DFT results

Calculations on Al substituting for Si in WSiC2 (space group R3m) (1 in 7) with DFT-LDA (remark: doubtful: it includes the strain energy of another functional's geometry) yield an energy of substitution of 0.14 eV. With DFT (PBE), we obtain for a (112̄0)-oriented surface of alpha-tantalum hemicarbide (7.7 Å slab) a workfunction of 3.59 eV. Calculations on a (001)-oriented surface of monoclinic InGaO₃ (space group C2/m) (11.9 Å slab) with r2SCAN meta-GGA yield an IP of 6.78 eV. With HSE06@PBE, we obtain for the (10-10) surface of wurtzite AlN (space group P63mc) (10.8 Å film) a calculated Eg (direct) of 4.030 eV. In the lab, bulk AlN (wurtzite, P63mc) shows a band gap of 6.28 eV (300 K). Calculations on Hf₂TaTiSi₈ (space group Pm) with PET-MAD-S 1.6 (machine-learned potential) yield a GH of 95.35 GPa, a modulus of elasticity (Hill average) of 232.3 GPa, a Γ-point frequency of the computational cell's topmost phonon branch of 447.8 cm-1 and an enthalpy of mixing ΔH_mix from the P21/m end members HfTiSi₄ and HfTaSi₄ of -2.487 meV/atom. With MACE-MPA-0 (machine-learned potential), we obtain for a (110)-oriented surface of PbGe (space group F4̄3m) (6.8 Å slab) a surface energy per unit area of 0.43 J m-2. Calculations on neutral O in an interstitial position in Mg₆SbAs₃ (space group Cm) (30-atom supercell, referenced to the pure elements) with r2SCAN meta-GGA (remark: doubtful) yield an E_form of -3.33 eV. With PET-MAD-S 1.6 (machine-learned potential), we obtain for Cd₂InSbS₄Br₂ (space group Cm) a GH of 11.52 GPa, a modulus of elasticity (Hill average) of 30.46 GPa, a Γ-point frequency of the computational cell's topmost phonon branch of 332.6 cm-1, a Poisson's ratio (Voigt–Reuss–Hill average) of 0.322, an aggregate compressional wave velocity VP of 3.084 km/s and a shear sound speed (polycrystalline) of 1.580 km/s. With PBE0@PBE, we obtain for a (110)-oriented surface of silica (space group I4̄) (12.5 Å slab) an electron affinity (EA) of 3.55 eV. Experiment gives SiO2 (amorphous) an electron affinity of 0.9 eV (300 K, approximate). Calculations on a nanosheet of Hf₂Zr₂S₄Te₃Se with HSEsol (remark: doubtful: the k-points may have missed a band edge, or a crossing of bands) yield an electron affinity (EA) of 5.04 eV. With DFT (PBEsol), we obtain for Na₃MnCAsO₇ (space group P2₁/m) a magnetic moment of 0.38 μ_B/atom. With DFT (PBE), we obtain for Bi₂VSbO₈ (space group P1̄) a cell volume per atom of 13.2 Å3/atom. With DFT-LDA, we obtain for O-site P in rutile germanium dioxide (1 of 16 replaced) (remark: doubtful: it includes the strain energy of another functional's geometry) an energy of substitution of 7.55 eV. With DFT (PBEsol), we obtain for a (001)-oriented surface of ruthenarsenite (ruthenium arsenide) (9.5 Å slab) a workfunction of 4.92 eV. With DFT-LDA, we obtain for La₂InGa₁₁ (space group Cm) (remark: doubtful) a mean density of states in a window of roughly ±0.4 eV centred on EF of 0.166 states/eV per atom. With BLYP, we obtain for Ru6Ga5Al (space group Pmmm) a mean density of states in a window of roughly ±0.4 eV centred on EF of 0.796 states/eV per atom. With DFT-LDA, we obtain for B20 NiSi (space group P213) a mean density of states in a window of roughly ±0.4 eV centred on EF of 0.366 states/eV per atom. With DFT (PBE), we obtain for InGa2Al2Sb5 (space group Imm2) a calculated Eg (direct) of 0.189 eV. Calculations on a (0001)-oriented surface of β-silicon nitride (5.8 Å slab) with DFT (PBEsol) yield an electron affinity (EA) of 3.92 eV. In experiments on Si3N4 (amorphous), the electron affinity is 2 eV. Calculations on Te substituting for Se (site 4 of 5) in Cd6SSe5 (space group Cm) (1 in 15) with PBE+D4 (remark: doubtful: it includes the strain energy of another functional's geometry) yield an energy of substitution of 0.49 eV. With revPBE, we obtain for a (010)-oriented surface of YSc₂N₃ (space group Immm) (4.7 Å slab) an electron affinity (EA) of 2.15 eV. Calculations on a neutral Yb vacancy defect in NaYbS₂ (space group R3̄m) (28-atom supercell) with r2SCAN meta-GGA yield an average outward relaxation of the first-neighbor shell around the defect of 0.062 Å and a largest atomic shift in the host crystal of 0.098 Å. Calculations on CdMnCl4 (space group P2/m) with rev-vdW-DF2 yield an E_form of -1.19 eV per atom. With r2SCAN meta-GGA, we obtain for a neutral Ti vacancy defect (site 1 of 3) in TaTi₃Si₂Ge₂ (space group Pmmm) (32-atom supercell) a mean density of states in a window of roughly ±0.4 eV centred on EF of 0.558 states/eV per atom.